{"compound": "amorphous SiOCN containing 11 atomic percent hydrogen (modeled as Si40O40N18C10H14)", "system": "reaction Si-C + HCl → Si-Cl + H-C of one molecule with one Si-C bond, 3-bond average, typical sites", "method": "rev-vdW-DF2 on r²SCAN+rVV10 geometries", "remark": "the same calculation in r2SCAN+rVV10 missed its lab check on reaction energies; the glass is a bond-switching model; many such bonds gave no path", "energy change on reaction, starting from the free gas and the gas-free glass (negative when favoured) [eV]": 0.01}
{"compound": "tetragonal HfSiO4", "space_group": "I41/amd", "system": "nearest-neighbor Si_{Hf}–Al_{Si} pair, charge -2, spin 1/2, about C1 symmetry, nucleus: O with 2 Si at 1.65 to 1.76 Å and 1 Hf at 2.35 Å, 1.76 Å from the atom with the most spin", "method": "r²SCAN on HSE06 geometries", "remark": "in a test radical the isotropic part was over 25% off the all-electron value", "¹⁷O hyperfine coupling (Axx + Ayy + Azz)/3 [MHz]": -87.3, "electron–nuclear dipolar coupling constant T for ¹⁷O (A∥ = A_iso + 2T) [MHz]": -7.59}
{"compound": "gas-phase dissociative electron attachment e⁻ + SiMe3(iBu) → SiMe2(iBu)⁻ + CH3", "method": "CCSD(T)//ωB97X-D3(BJ)", "remark": "not checked against measurements", "minimum energy thermochemically required for the reaction at 0 K [eV]": 2.89}
{"compound": "InGaZnO4 in a low-density amorphous state at 4.75 g/cm³", "system": "Ga atom (bonded to 4 O; 3.22 Å from the defect) at an O vacancy holding two H (charge 0; as two H on metals; the missing O was bonded to 2 In, 1 Ga and 1 Zn; nearest metals In at 2.0 Å, Ga at 2.3 Å, Zn at 2.6 Å, In at 2.6 Å and Zn at 3.5 Å)", "method": "r²SCAN", "remark": "such values missed their lab check; a learned potential made the glass; includes a lasting rearrangement of the glass", "C_Q (e²qQ/h) of ⁷¹Ga [MHz]": 19.8, "quadrupolar asymmetry parameter ηQ": 0.62}
{"compound": "H/Si0.5Ge0.5(100)-(2×1) (1 H per dimer atom) + HF (4.9 nm⁻²)", "system": "recoil ejection of GeH2SiF3 from the surface, 4.507 eV of recoil energy imparted along the outward normal to the entire GeH2SiF3 moiety, attached via 1 Ge–Si bond with its Ge lying 1.66 Å beneath the topmost atom, 1.22 nm² simulation cell, 0 K, single run", "method": "r²SCAN molecular dynamics", "remark": "may be off, as the trajectory didn't conserve energy well", "GeH2SiF3 center-of-mass kinetic energy along the surface normal at 22.3 fs [eV]": 3.93, "GeH2SiF3 center-of-mass kinetic energy along the surface normal at 47.8 fs [eV]": 2.99, "GeH2SiF3 center-of-mass kinetic energy along the surface normal at 76.3 fs [eV]": 2.07, "GeH2SiF3 center-of-mass kinetic energy along the surface normal at 110.8 fs [eV]": 1.24, "GeH2SiF3 center-of-mass kinetic energy along the surface normal at 161.8 fs [eV]": 0.47, "GeH2SiF3 center-of-mass kinetic energy along the surface normal at 404.8 fs [eV]": 0.00}
{"compound": "TiN(100) with one Ti at 4.2 Å depth replaced by Ga", "method": "rev-vdW-DF2", "remark": "this method missed its lab check on pure metals", "reaction energy of Ga-for-Ti substitution by GaH3 gas, with 3/2 H2(g) and solid Ti as by-products [eV]": 2.98}
{"compound": "BH2 adsorbed on Mo(321) with a precoverage of 3.0 (CH3)3CN nm⁻²", "system": "lateral cell area: 1.67 nm²", "method": "optB88-vdW//rev-vdW-DF2", "remark": "the same calculation in rev-vdW-DF2 missed its lab check on clean surfaces; the layer rearranges into a lower form than its reference; the search may have missed a lower arrangement of the layer", "formation energy with BH3(g) and H2(g) as reference states [eV]": -2.76}
{"compound": "exchange reaction YCl3(g) + Zn(C2H5)2(g) → Y(C2H5)Cl2(g) + Zn(C2H5)Cl(g)", "method": "CCSD(T)//ωB97X-D3(BJ)", "remark": "not checked against measurements", "enthalpy change from reactants to products at 298 K [kJ/mol]": 64.5}
{"compound": "the reaction SiH* → H* + Si* on Si-terminated Mo3Si(110) precovered with 8.9 C per nm²", "system": "1.35 nm² cell", "method": "harmonic transition-state theory on r²SCAN+rVV10//rev-vdW-DF2", "remark": "the same calculation in rev-vdW-DF2 missed its lab check on clean surfaces' barriers; the surface itself rearranges; the layer rearranges into a higher form than its reference, and a lower one may exist; the barrier may be far too high, as the path may not begin at the reactant's lowest pose; may include a further rebuilding of the surface", "log10 of the forward rate constant in s⁻¹ at 200 °C": 4.7, "log10 of the forward rate constant in s⁻¹ at 300 °C": 6.2, "log10 of the forward rate constant in s⁻¹ at 400 °C": 7.2}
{"compound": "Σ3 (111) symmetric tilt grain boundary about the [1-10] axis in CsCl-type RuAl, with Ta substituting for Al", "system": "1.62 at/nm² of solute", "method": "r²SCAN", "remark": "the solute's site lies off the boundary plane", "nearest-neighbor Ta-Ru distance (shortest) [Å]": 2.57, "nearest-neighbor Ta-Al distance (shortest) [Å]": 3.03, "Bader charge of the Ta solute [e]": 1.38, "normal expansion relative to the clean grain boundary [Å]": 0.05}
{"compound": "amorphous indium gallium oxide with an atomic In:Ga ratio of 1:5", "system": "O atom (bonded to 1 In and 2 Ga; 2.43 Å from the defect) at an O vacancy with two H 3.9 and 4.1 Å away (charge 0; as two H on metals; the missing O was bonded to 3 Ga; the metals nearest to the vacant site are Ga at 2.1 Å, Ga at 2.1 Å, Ga at 2.8 Å, Ga at 2.9 Å and Ga at 2.9 Å)", "method": "HSE06 on r²SCAN geometries", "remark": "such values missed their lab check; a learned potential made the glass; includes a lasting rearrangement of the glass", "¹⁷O quadrupole coupling constant (C_Q) [MHz]": 6.54}
{"compound": "gaseous GaMe2(CF3)", "system": "name: dimethyl(trifluoromethyl)gallium", "method": "binary-encounter-Bethe (BEB) theory on G0W0 levels//ωB97X-D3(BJ)", "remark": "this method missed its lab check", "peak value of the total electron ionisation cross-section Q_ion [Å²]": 14.2}
{"compound": "C diffusion along the coincidence interface of Mo(110) with two sheets of graphene", "system": "coincidence lattice of 16:22 surface meshes, azimuthal rotation 6.2°, graphene strained by -0.1% and -2.6%", "method": "RPBE+D4", "remark": "the same calculation in r2SCAN missed its lab check; an idealized interface; some host atoms leave their sites in the lowest form; its electronic state is unsure; its dispersion energy is unsure", "energy difference between interstitial C and the most stable state of C there [eV]": 0.00}
{"compound": "hydroxylated bixbyite Y2O3(111), with 3.1 bridging OH per nm², after adsorbing 3.1 HCl per nm²", "system": "1.94 nm² cell", "method": "r²SCAN+rVV10", "remark": "a rebuilt layer, which a real surface needn't reach; from a provisional projection", "mean ICOHP of the intact O–Y back bonds before modification, for surface O bonded to 1 H of the added atoms [eV]": -4.34, "mean ICOHP of the intact O–Y back bonds after modification, for surface O bonded to 1 added H [eV]": -2.62}
{"compound": "W(C6H6)2(ads) → W(C6H6)(ads) + C6H6(ads) on W(110)", "method": "RPBE//rev-vdW-DF2", "remark": "the path may rise further; only an estimate, as no saddle converged", "barrier height from the adsorbed reactant to the transition state [eV]": 0.77, "transition-state energy referenced to the vapour-phase reactant [eV]": 0.73}
{"compound": "CH3N(CH3)CH2CHNCH3 on the Al-terminated (10-11) surface of Ni2Al3", "method": "detailed balance with unit sticking on rev-vdW-DF2", "remark": "this method missed its lab check on binding energies", "common logarithm of the desorption rate coefficient k_des in s⁻¹ at 200 °C": -11.8, "common logarithm of the desorption rate coefficient k_des in s⁻¹ at 300 °C": -6.3, "common logarithm of the desorption rate coefficient k_des in s⁻¹ at 400 °C": -2.4}
{"compound": "reaction Ru(MeCp)2* → Ru(MeCp)* + (MeCp)* on Ru(0001) precovered with 1.3 (MeCp) per nm²", "system": "lateral cell area: 1.59 nm²", "method": "harmonic transition-state theory on r²SCAN+rVV10//rev-vdW-DF2", "remark": "the same calculation in rev-vdW-DF2 missed its lab check on clean surfaces' barriers; DFT didn't follow the whole path; may be too fast, as any rise to the separated fragments isn't counted", "log10 of the forward rate constant in s⁻¹ at 200 °C": -2.5, "log10 of the forward rate constant in s⁻¹ at 300 °C": 0.3, "log10 of the forward rate constant in s⁻¹ at 400 °C": 2.2, "base-10 logarithm of the reaction probability per incident gas molecule at 300 °C, if not blocked by the layer": -5.5}
{"compound": "cubic Ge", "space_group": "Fd-3m", "system": "chlorine interstitial at the 90° Shockley partial, Burgers vector 1/6⟨112⟩, line along ⟨110⟩, glide plane (111), core structure: glide set, with the single-period reconstruction, one defect per 16.1 Å of line", "method": "r²SCAN", "shortest interatomic distance to Cl at the core in charge state -1 [Å]": 2.21, "Löwdin Q(Cl), core site, charge state -1 [e]": -0.23, "distance from the dislocation core center to the most stable site, q = -1 [Å]": 3.1, "percentage excess in Voronoi volume, in the pristine core, at its preferred site in charge state -1 [%]": 1.7}
{"compound": "α-GaN", "system": "nearest-neighbor Ga_{i}–Cd_{Ga} pair, lowest-energy structure taken separately for each charge", "method": "r²SCAN", "remark": "not checked against measurements", "trace of the relaxation volume tensor for q = +2, EF at the VBM [Å³]": 21.9, "relaxation volume (charge state +2, electron reservoir at the CBM) [Å³]": 33.4, "dE_f/dε_∥ ((001) biaxial strain, tension positive, charge state +2, EF = E_VBM) [meV/%]": -396, "lowest slope of formation energy vs. tensile strain among defect orientations, uniaxial stress along [100], charge +2, Fermi level at the valence band maximum [meV/%]": -140, "formation energy change per unit tensile strain under [100] uniaxial stress, highest value over orientations, q = +2, EF at the valence band maximum [meV/%]": -122}
{"compound": "[Cr(C2H5O7P2)(H2O)4] in water", "system": "octahedral, quartet, ligand bound by 2 phosphoryl O, protonated at alcohol O and phosphoryl O; ligand, in any protonation state: 1-hydroxyethane-1,1-diphosphonate", "method": "ωB97M-V/SMD//B3LYP-D4 with no outer waters", "WBO_min(Cr–O_P)": 0.47, "max Cr–O(phosphoryl, ligand) WBI": 0.53, "smallest Wiberg bond order among the Cr–OH2 bonds": 0.28, "maximum Cr–OH₂ Wiberg bond index": 0.36}
{"compound": "alpha-Al2O3", "space_group": "R-3c", "system": "Zn on Al's site next to interstitial H, charge -1, spin 1/2, about C3 symmetry, nucleus: Al with 6 O at 1.88 to 1.97 Å and 1 H at 1.95 Å, 1.95 Å from the atom with the most spin", "method": "HSE", "remark": "this charge is never the stable one; the isotropic part lacks core polarization", "²⁷Al Fermi contact coupling A_iso [MHz]": -25.8, "²⁷Al dipolar hyperfine coupling b (A∥ = a_iso + 2b) [MHz]": 2.50}
{"compound": "a-SnO2", "system": "reaction Sn-O + H2 → Sn-H + H-O of one molecule with one Sn-O bond, single reaction site picked for a low TS: breaking bond 2.05 Å, first shell of attacked Sn 5 O, first shell of leaving O 3 Sn, angles to the bond at leaving atom 102° and 131°", "method": "r²SCAN+rVV10", "remark": "barely checked against measurements; a learned potential made the glass; other bonds change too; probably about 0.2 eV too low, to judge by coupled cluster on molecules; the search is unsure in glasses with a metal; reducing the cations instead may be far more favourable; the H passes by way of another atom; the attacked bond doesn't fully break", "ΔE‡ (relative to the separated gas molecule and glass) [eV]": 0.49, "energy barrier relative to the most stable pre-reaction complex at the bond [eV]": 0.14}
{"compound": "initially bare 4H-SiC(11-20), after adsorbing 22.4 F per nm²", "system": "reaction 1/2 F2(g) → F(surface), 1.07 nm² cell", "method": "r²SCAN+rVV10", "remark": "this method missed its lab check on metals; a rebuilt layer, which a real surface needn't reach", "ΔEr averaged over coverage from 0 to this value [eV]": -4.22, "average reaction energy from 18.7 per nm² to this coverage [eV]": -4.06}
{"compound": "perovskite SrTiO3 with 2 Na for Sr and 2 Ta for Ti in 8 formula units", "system": "one quasi-random cell, stress-free, space group Cm, pseudocubic axes a ≤ b ≤ c", "method": "r²SCAN+rVV10", "remark": "not checked against measurements; omits the quantum motion that keeps real SrTiO3 non-polar; includes local shifts around the defects", "average Ti polar off-centering along a [Å]": 0.086, "mean polar displacement Δ_Ti along b [Å]": 0.062, "average c-axis polar displacement of titanium atoms [Å]": 0.062}
{"compound": "α-cristobalite SiO2(101) surface with a single-silanol density of 4.9 nm⁻²", "system": "reaction O-Fe(C5H5)* + H2O + H2O → O-Fe(OH)* + CpH + H2O (co-reactant's ligand exchange; following O-H* + FeCp2 → O-Fe(C5H5)* + CpH; the grafted Fe is bonded to one O and one OH of the surface), lateral cell area of 1.63 nm²", "method": "r²SCAN+rVV10", "bond distance of the new Fe-O bond in the product state [Å]": 1.84}
{"compound": "rock-salt MgO", "system": "nearest-neighbor Li_{Mg}–B_{Mg} pair, charge 0, Cs symmetry, local vibrational mode: the 2nd highest of 4", "method": "r²SCAN", "fractional contribution of the defect's boron atom to the kinetic energy of the mode": 0.72, "fraction of the mode's kinetic energy on one O atom 1.43 Å from the defect B atom": 0.08, "KE(O)/KE(mode) for O at 1.40 Å from defect B (higher ratio of 2 such atoms)": 0.08, "fraction of the mode's kinetic energy on an O atom 1.40 Å from the defect's B (smaller fraction of 2 such atoms)": 0.08, "tilt of the defect B atom's oscillation direction away from ⟨111⟩ [°]": 21}
{"compound": "aqueous cleavage of the Si-Si bond of Si(NH2)3-SiH3 (a cluster model of silicon-rich nitride) by F⁻", "system": "with 3 extra explicit water molecules and 1 M etchant, via an associative route", "method": "r²SCAN-D4/SMD//B3LYP-D4", "remark": "this method missed its lab check", "Gibbs free energy barrier at 25 °C (largest rise from the reactants or any preceding minimum) [kJ/mol]": 55.8, "per-bond log10 TST rate (rate in s⁻¹) for 1 M etchant at T = 25 °C": 3.0}
{"compound": "formation of solid cobalt from Co(CH2CHCH2)(CO)3(g) and 3 HCOOH(g) with release of 9 CO(g) and 11/2 H2(g)", "method": "RPBE//rev-vdW-DF2", "remark": "this method missed its lab check, putting depositions too far uphill", "electronic energy of reaction [eV]": 8.44, "ΔG_rxn (200 °C, each gas at 1 bar) [eV]": 0.03, "ΔG_rxn (300 °C, each gas at 1 bar) [eV]": -1.41, "ΔG_rxn (400 °C, each gas at 1 bar) [eV]": -2.84}
{"compound": "HfZrO4", "space_group": "Pc", "system": "nearest-neighbor V_{O}–Y_{Hf} pair, polar orthorhombic phase, Hf and Zr in alternate (001) planes, charge 0, spin 1/2, on the O site with 2 Hf and 1 Zr at a mean 2.11 Å, about C1 symmetry, nucleus: Zr with 7 O at 2.04 to 2.28 Å, 3.54 Å from the atom with the most spin", "method": "PBEsol on HSE06 geometries", "remark": "the isotropic part is numerically unsure by about 3 MHz; the isotropic part lacks core polarization", "⁹¹Zr Fermi contact term A_iso [MHz]": -13.5}
{"compound": "zinc-blende GaAs", "system": "nearest-neighbor V_{Ga}–B_{Ga} pair, charge -1, spin 1, about Cs symmetry, nucleus: As with 4 Ga at 2.45 to 2.48 Å, 6.87 Å from the atom with the most spin, mean of 2 alike", "method": "r²SCAN on HSE06 geometries", "arsenic-75 quadrupolar coupling constant CQ [MHz]": 13.0, "Voronoi spin population of the atom [electrons]": 0.043}
{"compound": "splitting of adsorbed SiFI into adsorbed SiI and one fluorine adatom on the silicon-terminated (210) face of HfSi (axis lengths b < c < a)", "method": "RPBE//rev-vdW-DF2", "remark": "not checked against measurements", "reaction energy at infinite separation of the adsorbed species [eV]": -0.28}
{"compound": "rutile TiO2", "space_group": "P42/mnm", "system": "Tc_{Ti}, charge +1, spin 1, about C2 symmetry, nucleus: Tc with 6 O at 1.85 to 2.04 Å, part of the defect and with the most spin", "method": "PBEsol on HSE06 geometries", "remark": "not checked against measurements", "⁹⁹Tc nuclear quadrupole coupling constant (NQCC), eQV_zz/h [MHz]": 24.6}